First-principles data

r2SCAN meta-GGA run on orthorhombic titanium disilicide(010) surface (Immm), film 15.4 angstroms in thickness finished: E_vac − E_F = 4.36 eV [measured: TiSi2 (Fddd): work function 3.95 eV]
MACE-MPA-0 (machine-learned potential) run on hexagonal ordered Ta0.5Nb0.5N (P-6m2), neutral niobium-site vacancy (V_Nb), 36-atom supercell, referenced to the pure elements finished: formation enthalpy = 2.18 eV